Calculations on the etch step CH3F(g) → CH3 (on 1 O) + F (on 2 Zr) (CH3F breaking its C-F bond) on ZrO₂(001) (monoclinic, clean surface) (1.07 nm² cell) with r2SCAN+rVV10 (remark: the surface is metastable, as it has a lower form; charges from the smooth valence density) yield a net Bader charge on the Zr atom involved in the reaction at the transition state of 2.66 e, a net Bader charge on the O atom involved in the reaction at the transition state of -1.22 e, a net Bader charge on the C atom involved in the reaction at the transition state of 0.00 e and a net Bader charge on the F atom involved in the reaction at the transition state of -0.72 e.
With PBEsol on HSE06 geometries, we obtain for a complex of a Fe substitutional on Ga and a Ca substitutional on Ga in beta-gallium oxide in C2/m, no. 12 (charge -1, spin 5/2, on the Ga site with 6 O at a mean 2.00 Å and the Ga site with 6 O at a mean 2.00 Å, about C1 symmetry, nucleus: Ga with 4 O at 1.80 to 1.86 Å, 3.33 Å from the atom with the most spin) an e²qQ/h for ⁶⁹Ga of -13.9 MHz and an integrated spin magnetization in the atom's Voronoi volume of 0.017 electrons.
With harmonic transition-state theory on optB88-vdW//rev-vdW-DF2, we obtain for the reaction Sc(MeCp)* + H* → Sc* + MeCpH* on Sc/Si-terminated ScSi(010) (axes c < a < b) (MeCpH: 1-methylcyclopentadiene) (remark: the same calculation in rev-vdW-DF2 missed its lab check on barriers; the saddle is only one stage's, and another may be higher; a lower path, on which other bonds change too, may exist; DFT didn't follow the whole path) a log10 of the forward rate coefficient in s⁻¹ per surface site at 200 °C, for unit coverages of the reactants of -14.2, a log10 of the forward rate coefficient in s⁻¹ per surface site at 300 °C, for unit coverages of the reactants of -9.5, a log10 of the forward rate coefficient in s⁻¹ per surface site at 400 °C, for unit coverages of the reactants of -6.1 and a log10(k_rev/s⁻¹) at 300 °C, per site at unit coverages of 7.2.
With LAK on r2SCAN geometries, we obtain for a Zn atom (bonded to 4 O; 3.38 Å from the defect) at an O vacancy holding two H (charge +2; as one H on metal and a hydroxyl; the missing O was bonded to 2 In and 1 Ga; nearest metals Ga at 1.8 Å, In at 2.1 Å, In at 2.5 Å, Ga at 2.9 Å and Zn at 3.1 Å) in amorphous mixed oxide of indium, gallium and zinc in the atomic proportions 2:3:1 (remark: such values missed their lab check; a learned potential made the glass) a ⁶⁷Zn C_Q of 10.0 MHz.